DFT results

When the band of the Mo-N stretch of NH2 bonded to Mo (mixed with the wag of NH2 bonded to Mo; one mode per cell) at the reacting site after the step O-MoCl4* + NH3 → O-MoCl3(NH2)* + HCl (earlier: MoCl5 binds at O-H and loses Cl as HCl) on α-cristobalite SiO2(101) surface with 4.9 single silanol groups per nm² (1.6 nm² supercell) is calculated with r2SCAN+rVV10 (remark: the product may have lower forms), the bond length averaged over the stretching bonds is 1.917 Å, the Cartesian force constant of the bonded pair projected onto the bond axis is 19.6 eV/Å² and the relative contribution of the named vibration to the band is 50 %. When the band of the antisymmetric C-H stretch of CH3 bonded to N (the higher in wavenumber of 2 such; 3 modes per cell) at the reacting site after the step Si-H* + HfCp(NMe2)3 → Si-Hf(C5H5)(NMe2)2* + HNMe2 on H-passivated Si(100)-2×1 surface made up of H–Si–Si–H dimers (1.2 nm² supercell) is calculated with r2SCAN+rVV10 (remark: the product may have lower forms), the bond length averaged over the stretching bonds is 1.094 Å and the Cartesian force constant of the bonded pair projected onto the bond axis is 29.5 eV/Å².